| Crystal | Case | Theory | Remark | Log10 of the forward rate constant in s⁻¹ (200 °C) | Log10 of the forward rate constant in s⁻¹ (300 °C) | Log10 of the forward rate constant in s⁻¹ (400 °C) |
|---|---|---|---|---|---|---|
| cleavage of Si2Cl6* to 2 SiCl3* on Si-terminated CoSi2(111) at 5.4 CH2CHCH2 nm⁻² precoverage | 1.12 nm² surface supercell | harmonic transition-state theory on RPBE//rev-vdW-DF2 | the surface itself rearranges; no saddle, and the path may rise further; may be too fast, as any rise to the separated fragments isn't counted; the reactant is unbound in this method, so this means little | -12.3 | -7.6 | -4.3 |